First-principles data

Calculations on Ta3NbS8 [No. 71] with HSE06 (remark: doubtful: the cell and its end members may not have kept one structure) yield a ΔE_mix vs. P42/mnm NbS2 and P42/mnm TaS2 of -2.882 meV atom⁻¹.

Calculations on TaNb3S8 [No. 71] with r²SCAN (remark: doubtful: the cell and its end members may not have kept one structure) yield a ΔE_mix vs. P42/mnm NbS2 and P42/mnm TaS2 of -3.147 meV atom⁻¹.